DFT results

At the r2SCAN meta-GGA level, La2Cu4InSn3 in P-4m2, no. 115 shows an interband part of Im ε(ω) at a photon energy of 0.5 eV of 58, an interband part of Im ε(ω) at a photon energy of 0.75 eV of 29, an interband part of Im ε(ω) at a photon energy of 1 eV of 17, an interband part of Im ε(ω) at a photon energy of 1.25 eV of 14, an interband part of Im ε(ω) at a photon energy of 1.5 eV of 17 and an interband part of Im ε(ω) at a photon energy of 2 eV of 18.
At the r2SCAN meta-GGA level, Tl2PtTe3O12 in R-3m, no. 166 shows a me* of 1.10 m₀.
At the r2SCAN meta-GGA level, La2Al3Ge in R-3m, no. 166 shows a real part of the dielectric constant at a wavelength of 633 nm of -1.6 and an imaginary permittivity ε″ at 633 nm of 25.
At the r2SCAN meta-GGA level, Y2Zn2Ge3 in Cmcm, no. 63 shows a D(EF) of 0.17 per eV per atom.